compound & space group & system & theory & remark & result \\
\hline
Cd₃ZnSn₂SSe₅ & P3m1, No. 156 & - & GGA-PBE & - & density 4.879 g/cc; mean nearest-neighbor separation 2.670 Å; cell parameter a 4.264 Å; c lattice constant 23.06 Å; mean distance between the tin site and the 4 closest atoms 2.914 Å \\
RuZrPb₂O₆ & P4/mmm, No. 123 & - & MACE-MPA-0 (machine-learned potential) & - & average volume per atom 14.0 Å^3/atom \\
CaSrTe₂ & P4/mmm, No. 123 & - & GLLB-SC & - & calculated E_g 3.35 eV \\
BiSbS₃ & C2, No. 5 & +3% biaxial strain parallel to (001) & CHGNet 0.3.0 (machine-learned potential) & - & strain-induced change in total energy 2.248 meV/atom; mean in-plane normal stress in the tension-positive convention 0.318 GPa \\
hexagonal BN & - & +1% uniaxial deformation along [0001] & rev-vdW-DF2 & doubtful & harmonic average of the effective mass of holes over crystal directions 0.987 m₀ \\
MoSeTe & P-6m2 & +2% biaxial strain in the (0001) plane & PBE+D3(BJ) & - & calculated direct gap E_g,dir 0.484 eV \\
HfZrTi2Si8 & Cm & - & LDA & - & average DOS within approximately ±0.4 eV of the Fermi level 0.277 states/eV per atom \\
ZnO & P4₂/mmc, No. 131 & - & LDA & doubtful & average DOS within approximately ±0.2 eV of the Fermi level 0.023 states/eV per atom \\
GaLiS₂ & Pca2₁, No. 29 & - & PET-OMAD-S+D3(BJ) (machine-learned potential) & - & shear sound speed (polycrystalline) 2.618 km s⁻¹; Debye temperature derived from elastic moduli 325.1 K \\
Zn₃CdSeTe₃ & P4/mmm, No. 123 & - & PW91 & - & calculated E_g 0.00 eV \\
ScSbSTe2 & - & sheet & HSEsol & doubtful & ionization energy 5.90 eV \\
Al₇GaAs₈ & C2/m, No. 12 & -2.25% uniaxial deformation along [100] & PET-OMAD-S (machine-learned potential) & - & average volume per atom 18.0 Å^3/atom \\
FeBi₂LaO₆ & R3, No. 146 & - & PBE0 & - & calculated E_g 3.80 eV \\
Ag₃As & Pm3̄m, No. 221 & - & PET-OMAD-S (machine-learned potential) & - & longitudinal wave speed c_L in a polycrystal 3.818 km s⁻¹; shear sound speed (polycrystalline) 1.694 km s⁻¹; Debye temperature derived from elastic moduli 221.3 K \\
Co₆NbTa & P4/mmm, No. 123 & +3% uniaxial deformation along [001] & GGA-PBE & - & calculated E_g 0.00 eV \\
ZrIn₂N₂S₂ & P6̄m2, No. 187 & at 8 GPa & GGA-PBEsol & - & calculated E_g 0.00 eV \\
Sn2Zn2Se3Te & Pmmm & - & LDA & doubtful: it includes the strain energy of another functional's geometry & E_f -0.22 eV atom⁻¹ \\
Al₆P₅As & P4̄m2, No. 115 & at 4 GPa & GGA-PBEsol & - & cell parameter a 3.838 Å; c lattice constant 16.27 Å; density 2.714 g/cc; mean nearest-neighbor separation 2.345 Å; shortest bond length from P to its first coordination sphere 2.340 Å; longest P–X distance (X = first-shell neighbor) 2.341 Å \\
PbHfBa₂O₆ & I4/m, No. 87 & - & GGA-PBEsol & - & E_f -2.61 eV atom⁻¹ \\
CdCl₂ & - & isolated sheet, -0.8% equibiaxial in-plane strain & GGA-PBEsol & without LO-TO splitting & highest-frequency Γ mode without LO–TO splitting 240 cm⁻¹ \\
MoTiN₂ & P4/mmm, No. 123 & - & LDA & - & lowest q = 0 optical phonon frequency ν_opt (minus sign if imaginary) -225.2 cm⁻¹ \\
In₃P₂As & Cc, No. 9 & -1% uniaxial deformation along [001] & PBE0@PBE & - & calculated E_g 1.59 eV \\
Li8PbGeO8 & Amm2 & - & r²SCAN & - & electron effective mass 0.67 m₀ \\
GaSr₆As₅ & P6₃/mcm, No. 193 & - & GGA-PBEsol & - & electron effective mass 0.24 m₀ \\